Calculated properties

Within MP2 (Psi4), HF2Si-OSiF3 is found to have a ΔE for the reaction with a CF radical of -1.222 eV.
B migration along the Si⁰–Si²⁺–O path at the Si(001)/SiO2 interface (model B, entry 20, Si–Si bond length 2.36 Å, Si–O–Si bond angle 142°) was studied in HSE06 (CP2K, on relaxed structures, auxiliary basis: admm-tz2p, mesh basis: TZV2P), where its formation energy with respect to the atom in crystalline silicon equals 2.79 eV.
AlBr insertion into H3Si-OH was studied in ωB97M-V (PySCF), where its activation barrier for insertion equals 47.05 kJ/mol.
As for Si in plane 4 (site 1, with 4 Si as neighbours) at a contact of amorphous Mo0.33Si0.67 on Si, sample 1 was studied in HSE06 + SOC, where its segregation energy E_seg from the bulk equals -0.5 eV and its electron injection barrier shift equals -0.587 eV.
Within the mean of r²SCAN and BEEF-vdW, oxygen on a monolayer of Pd on Rh on Ir(111) is found to have an adsorption energy of oxygen at a coverage of 1/4 ML of -0.99 eV, a ΔΦ at 1/4 ML of 0.79 eV and an energy to exchange the top two layers with adsorbed oxygen of -0.11 eV/atom.
Pb moving from Si²⁺ to Si⁴⁺ across S-substituted O site 26 (159° Si-O-Si angle) at the rough interface of SiO2 on (001)-oriented Si was studied in HSE06 (CP2K, on relaxed structures, arrangements: 3), where its ΔE of the hop equals 0.140 eV.
Within kinetic Monte Carlo on the mean of r²SCAN and BEEF-vdW, O/Rh(111) at -2% strain after exposure to 100 L of O2 at 300 K is found to have a coverage of adsorbed oxygen of 0.45 ML.
Within r²SCAN, Cu Σ3(110) twist GB with S_i at site 1 is found to have a mean segregation energy ΔE_seg per point defect of -0.71 eV, a γGB of 0.4 J/m², a grain-boundary free volume of 0.841 Å and a specific resistance of 0.537 fΩ m².